- Si, Au-C pair (Au_Si–C_Si), charge 0, spin 1/2, about Cs symmetry, nucleus: Si with 4 Si at 2.35 to 2.38 Å, 5.86 Å from the atom with the most spin, mean of 2 alike: DD-PBE0 on HSE06 geometries net spin on the atom (in its Voronoi cell) 0.034 electrons